Q: What does r2SCAN+rVV10 give for bismuth-II?
A: The ω_p is 8.96 eV, the v_F,rms is 14.4 ×10⁵ m/s, the ρ·λ is 9.16 ×10⁻¹⁶ Ω m², the ħω_p,min is 7.11 eV, the maximum plasma frequency is 10.10 eV and the product of bulk resistivity and mean free path (ρ_0λ) along the optimal axis is 7.51 ×10⁻¹⁶ Ω m².

Task: estimate the r2SCAN meta-GGA result for rhombohedral Ca3Au4 (R-3, no. 148).
Answer: ω_p 3.54 eV, v_F,rms 5.53 ×10⁵ m/s, ρ·λ 22.8 ×10⁻¹⁶ Ω m², ħω_p,min 3.45 eV, maximum plasma frequency 3.73 eV and product of bulk resistivity and mean free path (ρ_0λ) along the optimal axis 20.3 ×10⁻¹⁶ Ω m²

Task: estimate the r2SCAN meta-GGA result for antiperovskite MgCo3C (Pm-3m, no. 221).
Answer: ω_p 2.31 eV, v_F,rms 2.39 ×10⁵ m/s and ρ·λ 22.7 ×10⁻¹⁶ Ω m²

Task: estimate the r2SCAN meta-GGA result for tetragonal SmRuSi (P4/nmm, no. 129).
Answer: ω_p 3.33 eV, v_F,rms 3.36 ×10⁵ m/s, ρ·λ 16.0 ×10⁻¹⁶ Ω m², ħω_p,min 3.17 eV, maximum plasma frequency 3.64 eV and product of bulk resistivity and mean free path (ρ_0λ) along the optimal axis 14.8 ×10⁻¹⁶ Ω m²

Q: What does r2SCAN meta-GGA give for TiPdPtCu (I-4m2)?
A: The ω_p is 4.36 eV, the v_F,rms is 4.87 ×10⁵ m/s, the ρ·λ is 13.3 ×10⁻¹⁶ Ω m², the ħω_p,min is 3.52 eV, the maximum plasma frequency is 5.68 eV and the product of bulk resistivity and mean free path (ρ_0λ) along the optimal axis is 7.85 ×10⁻¹⁶ Ω m².

Task: estimate the r2SCAN+U result for cubic Mn2Am2O7 (Fd-3m, no. 227).
Answer: ω_p 1.41 eV, v_F,rms 1.44 ×10⁵ m/s, ρ·λ 38.4 ×10⁻¹⁶ Ω m² and spin polarization of the current 100 %

Q: What does r2SCAN meta-GGA give for monoclinic SrLa2Rh2 (C2/m, no. 12)?
A: The ω_p is 2.35 eV, the v_F,rms is 3.15 ×10⁵ m/s, the ρ·λ is 30.9 ×10⁻¹⁶ Ω m², the ħω_p,min is 1.84 eV, the maximum plasma frequency is 2.58 eV and the product of bulk resistivity and mean free path (ρ_0λ) along the optimal axis is 26.0 ×10⁻¹⁶ Ω m².

Task: estimate the r2SCAN meta-GGA result for Mg2FePt9 (P4/mmm).
Answer: ω_p 4.15 eV, v_F,rms 3.46 ×10⁵ m/s, ρ·λ 11.1 ×10⁻¹⁶ Ω m², ħω_p,min 2.79 eV, maximum plasma frequency 4.69 eV and product of bulk resistivity and mean free path (ρ_0λ) along the optimal axis 8.89 ×10⁻¹⁶ Ω m²

Q: What does r2SCAN meta-GGA give for tetragonal Gd2Sc2Ga2O (I4/mmm, no. 139)?
A: The ω_p is 2.44 eV, the v_F,rms is 3.80 ×10⁵ m/s, the ρ·λ is 31.9 ×10⁻¹⁶ Ω m², the ħω_p,min is 1.39 eV, the maximum plasma frequency is 2.82 eV and the product of bulk resistivity and mean free path (ρ_0λ) along the optimal axis is 23.8 ×10⁻¹⁶ Ω m².

Q: What does r2SCAN meta-GGA give for orthorhombic Pr3Os (Pnma, no. 62)?
A: The ω_p is 1.97 eV, the v_F,rms is 2.23 ×10⁵ m/s, the ρ·λ is 31.2 ×10⁻¹⁶ Ω m², the ħω_p,min is 1.75 eV, the maximum plasma frequency is 2.26 eV and the product of bulk resistivity and mean free path (ρ_0λ) along the optimal axis is 24.4 ×10⁻¹⁶ Ω m².

Task: estimate the r2SCAN meta-GGA result for Zr4AuGa (P4/mcc).
Answer: ω_p 2.94 eV, v_F,rms 2.49 ×10⁵ m/s, ρ·λ 15.9 ×10⁻¹⁶ Ω m², ħω_p,min 2.34 eV, maximum plasma frequency 3.86 eV and product of bulk resistivity and mean free path (ρ_0λ) along the optimal axis 9.97 ×10⁻¹⁶ Ω m²

Q: What does r2SCAN meta-GGA give for orthorhombic YMg2Ag (Cmcm, no. 63)?
A: The ω_p is 4.00 eV, the v_F,rms is 4.90 ×10⁵ m/s, the ρ·λ is 16.6 ×10⁻¹⁶ Ω m², the ħω_p,min is 3.29 eV, the maximum plasma frequency is 4.96 eV and the product of bulk resistivity and mean free path (ρ_0λ) along the optimal axis is 11.2 ×10⁻¹⁶ Ω m².

Task: estimate the r2SCAN+rVV10 result for orthorhombic TcOCl2 (Immm, no. 71).
Answer: ω_p 3.69 eV, v_F,rms 4.91 ×10⁵ m/s, ρ·λ 19.2 ×10⁻¹⁶ Ω m², ħω_p,min 0.27 eV, maximum plasma frequency 5.97 eV and product of bulk resistivity and mean free path (ρ_0λ) along the optimal axis 8.19 ×10⁻¹⁶ Ω m²

Task: estimate the r2SCAN meta-GGA result for SrCoAl6 (P4/mmm).
Answer: ω_p 4.85 eV, v_F,rms 6.59 ×10⁵ m/s, ρ·λ 14.3 ×10⁻¹⁶ Ω m², ħω_p,min 3.82 eV, maximum plasma frequency 5.29 eV and product of bulk resistivity and mean free path (ρ_0λ) along the optimal axis 12.1 ×10⁻¹⁶ Ω m²

Task: estimate the r2SCAN meta-GGA result for orthorhombic YRh5As2 (Immm, no. 71).
Answer: ω_p 3.49 eV, v_F,rms 3.48 ×10⁵ m/s, ρ·λ 15.2 ×10⁻¹⁶ Ω m², ħω_p,min 3.16 eV, maximum plasma frequency 3.91 eV and product of bulk resistivity and mean free path (ρ_0λ) along the optimal axis 13.2 ×10⁻¹⁶ Ω m²

Q: What does r2SCAN meta-GGA give for monoclinic Ta2NbC2 (C2/c, no. 15)?
A: The ω_p is 4.46 eV, the v_F,rms is 5.40 ×10⁵ m/s, the ρ·λ is 14.8 ×10⁻¹⁶ Ω m², the ħω_p,min is 3.02 eV, the maximum plasma frequency is 6.24 eV and the product of bulk resistivity and mean free path (ρ_0λ) along the optimal axis is 8.41 ×10⁻¹⁶ Ω m².

Q: What does r2SCAN meta-GGA give for tetragonal BaFeCoAs2 (I-4m2, no. 119)?
A: The ω_p is 1.55 eV, the v_F,rms is 2.26 ×10⁵ m/s, the ρ·λ is 49.5 ×10⁻¹⁶ Ω m², the ħω_p,min is 1.52 eV, the maximum plasma frequency is 1.59 eV and the product of bulk resistivity and mean free path (ρ_0λ) along the optimal axis is 46.9 ×10⁻¹⁶ Ω m².

Task: estimate the r2SCAN meta-GGA result for tetragonal Hf2MnZn (P4/mmm, no. 123).
Answer: ω_p 3.75 eV, v_F,rms 3.61 ×10⁵ m/s, ρ·λ 13.7 ×10⁻¹⁶ Ω m², ħω_p,min 3.31 eV, maximum plasma frequency 4.50 eV and product of bulk resistivity and mean free path (ρ_0λ) along the optimal axis 10.4 ×10⁻¹⁶ Ω m²

Task: estimate the r2SCAN meta-GGA result for YScInAl (P4mm).
Answer: ω_p 3.25 eV, v_F,rms 4.39 ×10⁵ m/s, ρ·λ 24.1 ×10⁻¹⁶ Ω m², ħω_p,min 3.06 eV, maximum plasma frequency 3.35 eV and product of bulk resistivity and mean free path (ρ_0λ) along the optimal axis 23.0 ×10⁻¹⁶ Ω m²

Q: What does r2SCAN meta-GGA give for tetragonal Fe2RhAu (I4/mmm, no. 139)?
A: The ω_p is 6.04 eV, the v_F,rms is 5.81 ×10⁵ m/s, the ρ·λ is 9.96 ×10⁻¹⁶ Ω m², the ħω_p,min is 5.97 eV, the maximum plasma frequency is 6.07 eV and the product of bulk resistivity and mean free path (ρ_0λ) along the optimal axis is 9.19 ×10⁻¹⁶ Ω m².

Q: What does r2SCAN meta-GGA give for Ca2Ni2Zn15 (R-3m)?
A: The ω_p is 4.08 eV, the v_F,rms is 5.71 ×10⁵ m/s, the ρ·λ is 18.0 ×10⁻¹⁶ Ω m², the ħω_p,min is 3.78 eV, the maximum plasma frequency is 4.63 eV and the product of bulk resistivity and mean free path (ρ_0λ) along the optimal axis is 14.9 ×10⁻¹⁶ Ω m².

Task: estimate the r2SCAN meta-GGA result for rhombohedral Mg6Ga12Sn (R-3, no. 148).
Answer: ω_p 4.98 eV, v_F,rms 7.20 ×10⁵ m/s, ρ·λ 15.1 ×10⁻¹⁶ Ω m², ħω_p,min 4.77 eV, maximum plasma frequency 5.08 eV and product of bulk resistivity and mean free path (ρ_0λ) along the optimal axis 14.7 ×10⁻¹⁶ Ω m²

Task: estimate the r2SCAN meta-GGA result for monoclinic Ba3Au8Zn3 (C2/m, no. 12).
Answer: ω_p 3.42 eV, v_F,rms 5.61 ×10⁵ m/s, ρ·λ 25.7 ×10⁻¹⁶ Ω m², ħω_p,min 2.89 eV, maximum plasma frequency 4.00 eV and product of bulk resistivity and mean free path (ρ_0λ) along the optimal axis 19.9 ×10⁻¹⁶ Ω m²

Task: estimate the r2SCAN meta-GGA result for cubic Ir2FeGa (Fm-3m, no. 225).
Answer: ω_p 4.45 eV, v_F,rms 4.51 ×10⁵ m/s, ρ·λ 17.2 ×10⁻¹⁶ Ω m² and spin polarization of the current 73 %

Task: estimate the r2SCAN meta-GGA result for hexagonal BaZnPb (P6_3/mmc, no. 194).
Answer: ω_p 1.29 eV, v_F,rms 3.88 ×10⁵ m/s, ρ·λ 140 ×10⁻¹⁶ Ω m², ħω_p,min 0.68 eV, maximum plasma frequency 1.50 eV and product of bulk resistivity and mean free path (ρ_0λ) along the optimal axis 110 ×10⁻¹⁶ Ω m²

Q: What does r2SCAN+rVV10 give for monoclinic BaAgSn2Se6 (C2/c, no. 15)?
A: The ω_p is 0.96 eV, the v_F,rms is 1.87 ×10⁵ m/s, the ρ·λ is 106 ×10⁻¹⁶ Ω m², the ħω_p,min is 0.81 eV, the maximum plasma frequency is 1.14 eV and the product of bulk resistivity and mean free path (ρ_0λ) along the optimal axis is 76.6 ×10⁻¹⁶ Ω m².

Q: What does r2SCAN meta-GGA give for tetragonal CeRu2Ge2 (I4/mmm, no. 139)?
A: The ω_p is 3.35 eV, the v_F,rms is 3.75 ×10⁵ m/s, the ρ·λ is 18.0 ×10⁻¹⁶ Ω m², the ħω_p,min is 2.49 eV, the maximum plasma frequency is 4.61 eV and the product of bulk resistivity and mean free path (ρ_0λ) along the optimal axis is 9.66 ×10⁻¹⁶ Ω m².

Q: What does r2SCAN meta-GGA give for La8Zn2Sn (C2/m)?
A: The ω_p is 2.43 eV, the v_F,rms is 2.77 ×10⁵ m/s, the ρ·λ is 24.5 ×10⁻¹⁶ Ω m², the ħω_p,min is 2.01 eV, the maximum plasma frequency is 2.74 eV and the product of bulk resistivity and mean free path (ρ_0λ) along the optimal axis is 18.9 ×10⁻¹⁶ Ω m².

Task: estimate the r2SCAN+U result for rhombohedral AgMn3(CO3)4 (R32, no. 155).
Answer: ω_p 0.97 eV, v_F,rms 1.17 ×10⁵ m/s, ρ·λ 65.3 ×10⁻¹⁶ Ω m², ħω_p,min 0.86 eV, maximum plasma frequency 1.02 eV and product of bulk resistivity and mean free path (ρ_0λ) along the optimal axis 62.0 ×10⁻¹⁶ Ω m²

Task: estimate the r2SCAN meta-GGA result for hexagonal Nb4C2AsP (P-6m2, no. 187).
Answer: ω_p 5.07 eV, v_F,rms 6.24 ×10⁵ m/s, ρ·λ 12.5 ×10⁻¹⁶ Ω m², ħω_p,min 4.88 eV, maximum plasma frequency 5.44 eV and product of bulk resistivity and mean free path (ρ_0λ) along the optimal axis 11.5 ×10⁻¹⁶ Ω m²

Task: estimate the r2SCAN meta-GGA result for hexagonal Zr2NiAs2 (P6_3/mmc, no. 194).
Answer: ω_p 2.33 eV, v_F,rms 4.81 ×10⁵ m/s, ρ·λ 45.9 ×10⁻¹⁶ Ω m², ħω_p,min 2.31 eV, maximum plasma frequency 2.36 eV and product of bulk resistivity and mean free path (ρ_0λ) along the optimal axis 45.2 ×10⁻¹⁶ Ω m²

Task: estimate the r2SCAN meta-GGA result for monoclinic NiPd8Ga2 (C2/m, no. 12).
Answer: ω_p 4.15 eV, v_F,rms 4.22 ×10⁵ m/s, ρ·λ 14.6 ×10⁻¹⁶ Ω m², ħω_p,min 3.72 eV, maximum plasma frequency 4.68 eV and product of bulk resistivity and mean free path (ρ_0λ) along the optimal axis 12.8 ×10⁻¹⁶ Ω m²